Simulation summary

The reaction Hf(MeCp)2Me2 → Hf(MeCp)2Me* + Me* (Hf(MeCp)2Me2 = dimethylbis(methylcyclopentadienyl)hafnium) on clean Cu(111) (1.48 nm² periodic slab model) was studied in r2SCAN+rVV10 (remark: not checked against measurements), where its energy of the adsorbed products relative to the separated reactants equals -1.13 eV.

(tert-butylimido)tris(dimethylamido)tantalum adsorbed on a full inhibitor layer of (dimethylamino)trimethylsilane (bound by SiMe3(NMe2) + H* → SiC3H9* + C2H7N; 2.8 per nm²) on amorphous SiO2 with 4.1 OH per nm² (1.45 nm² cell) was studied in transition-state theory on optB88-vdW//r2SCAN+rVV10 (remark: not checked against measurements; one patch of a glass that a learned potential made; the slab has a lower form; with estimated vibrations), where its log10 of the first-order rate constant for molecular desorption in s⁻¹ at 150 °C equals 10.0, its log10 of the first-order rate constant for molecular desorption in s⁻¹ at 250 °C equals 11.9 and its log10 of the first-order rate constant for molecular desorption in s⁻¹ at 350 °C equals 13.1.

The reaction Ru(tmm)(CO)3 → Ru(tmm)(CO)2* + CO* (Ru(tmm)(CO)3 = tricarbonyl(trimethylenemethane)ruthenium) at a full inhibitor layer of dichlorodimethylsilane (bound by SiMe2Cl2 → SiC2H6Cl* + Cl*; 1.7 per nm²) on clean (100)-oriented TiN surface (cell footprint 1.78 nm², gas pressure set to 10 Pa) was studied in transition-state theory on optB88-vdW//r2SCAN+rVV10 (remark: not checked against measurements; a higher saddle may lie on the way; its electronic state is in doubt; no saddle was found; the products lie above the transition state; with estimated vibrations), where its log10 of the gross forward rate per site in s⁻¹ at 250 °C, not corrected for the reverse reaction equals 2.1.

(1-ethyl-1,4-cyclohexadiene)(ethylbenzene)ruthenium adsorbed on adsorbate-free amorphous HfO2 (1.19 nm² periodic slab model) was studied in r2SCAN+rVV10 (remark: one patch of a glass that a learned potential made), where its energy change on adsorption of the intact molecule (negative if bound) equals -1.74 eV.

The reaction [C4H9S]* + HfCp2Me2 → Me* + [C4H9S]Hf(C5H5)2Me (HfCp2Me2 = bis(cyclopentadienyl)dimethylhafnium) at a full inhibitor layer of butanethiol (bound by BuSH → C4H9S* + ½ H2; 5.7 per nm²), less one molecule per cell, on clean Ru(0001) (cell footprint 1.57 nm², gas pressure set to 10 Pa) was studied in transition-state theory on r2SCAN+rVV10 (remark: not checked against measurements; a higher saddle may lie on the way; from a constrained structure, not a true saddle; the separated products may be too high; with estimated vibrations), where its log10 of the net rate per site in s⁻¹ at 150 °C, for this reaction in the absence of competing ones equals -28.8, its log10 of the net rate per site in s⁻¹ at 250 °C, for this reaction in the absence of competing ones equals -24.0 and its log10 of the net rate per site in s⁻¹ at 350 °C, for this reaction in the absence of competing ones equals -20.6.

The reaction [C2H6N]* + Hf(MeCp)2Me2 → Me* + [C2H6N]Hf(MeCp)2Me (Hf(MeCp)2Me2 = dimethylbis(methylcyclopentadienyl)hafnium) at a full inhibitor layer of bis(dimethylamino)dimethylsilane (bound by SiMe2(NMe2)2 → SiC4H12N* + C2H6N*; 1.3 per nm²) on bare W(110) (1.48 nm² cell) was studied in rev-vdW-DF2//r2SCAN+rVV10 (remark: not checked against measurements), where its energy of the adsorbed products relative to the separated reactants equals -0.04 eV.

Within HSE06-D3(BJ)//r2SCAN+rVV10, the reaction O-H* + Hf(NMe2)4 → O-Hf(NMe2)3* + HNMe2 (Hf(NMe2)4 = tetrakis(dimethylamido)hafnium) on hydroxylated hexagonal La2O3(0001), with 10.0 OH per nm² (1.20 nm² cell) (remark: r2SCAN+rVV10 missed its lab check on barriers; a lower path may exist; includes a rearrangement of the surface; other bonds change too; the slab has a lower form; the surface has many forms, and lower ones may exist) is found to have a ΔE‡ (from the adsorbed state) of 0.32 eV.